| Formula | Symmetry | System | Functional | Remark | Electron affinity (semilocal DFT) [eV] | Ionization potential (semilocal DFT) [eV] | expt. |
|---|---|---|---|---|---|---|---|
| BeCd3Se4 | No. 215 | (110) surface | r²SCAN+rVV10 | - | 4.46 | 6.08 | - |
| Bi2Ga4O9 | Pbam | (010) surface | r²SCAN+rVV10 | about 0.8 eV less on a face of like energy; the crystal distorts in a learned potential | 2.87 | 6.21 | - |
| H4O10USe2 | No. 14 | (10-2) surface | r²SCAN+rVV10 | - | 5.03 | 7.84 | - |
| Ge9Se16F4 | No. 1 | (001) surface | r²SCAN+rVV10 | from the mean of two unlike faces | 5.03 | 6.93 | - |
| ordered ZnSe0.75S0.25 | No. 215 | (110) surface | r²SCAN | - | 4.10 | 6.04 | - |
| CsCl-type barium telluride | - | (211) surface | r²SCAN+rVV10 | about 0.3 eV less on a face of like energy | 2.84 | 3.95 | BaTe (cubic, Fm-3m): electron affinity = 1.43 eV (298 K), ionisation energy = 4.8 eV (298 K, photoelectric threshold) |
| Pb4Zr3TiO12 (PZT 75/25) | No. 107 | (100) surface | r²SCAN+rVV10 | - | 2.81 | 5.48 | - |
| Mg3K4Rb2Si3Te6Se6 | No. 5 | (010) surface | r²SCAN+rVV10 | from the mean of two faces 0.7 eV apart; about 0.4 eV less on a face of like energy | 2.46 | 4.74 | - |
| ordered W0.6Mo0.4O3 | No. 161 | (11-20) surface | r²SCAN+rVV10 | - | 6.26 | 8.97 | - |
| TlIn3O8H5F | No. 31 | (010) surface | r²SCAN+rVV10 | - | 5.18 | 6.74 | - |
| BaB2Se6 | Cmce | (001) surface | r²SCAN+rVV10 | - | 3.74 | 5.70 | - |
| AlGa2N3 | No. 44 | (010) surface | r²SCAN+rVV10 | - | 3.31 | 6.27 | - |
| tri-alpha-PbO2-type zinc tantalate | - | (131) surface | r²SCAN | - | 4.13 | 7.72 | - |
| KMo2O4F5 | P21/m | (010) surface | r²SCAN+rVV10 | - | 5.98 | 9.31 | - |
| ordered CdTe0.25Se0.75 | No. 215 | (110) surface | r²SCAN+rVV10 | - | 4.82 | 5.81 | - |
| Ba3H2Si2O6 | No. 31 | (010) surface | r²SCAN+rVV10 | the crystal distorts in a learned potential | 1.51 | 6.96 | - |
| Al2SrBaGe2N6 | No. 7 | (010) surface | r²SCAN | - | 0.83 | 4.19 | - |
| Re2TiNi2TeO14 | No. 146 | (0001) surface | r²SCAN+U+rVV10 | - | 6.08 | 8.98 | - |
| Bi4La2O9 | No. 5 | (100) surface | r²SCAN+rVV10 | the crystal distorts in a learned potential | 2.46 | 4.30 | - |
| cubic CaSiO3 perovskite | Pm-3m | (211) surface | r²SCAN | about 1.7 eV less on a face of like energy | 1.94 | 6.83 | - |
| Ge8Se7S | P-1 | (001) surface | r²SCAN+rVV10 | - | 3.80 | 4.89 | - |
| GeAs4S8 | F-43m | (100) surface | r²SCAN+rVV10 | - | 4.50 | 5.51 | - |
| TiCu2BaS4 | No. 14 | (010) surface | r²SCAN+rVV10 | - | 2.79 | 4.43 | - |
| BaSi4O9 | P-6c2 | (11-22) surface | r²SCAN | - | 2.62 | 7.67 | - |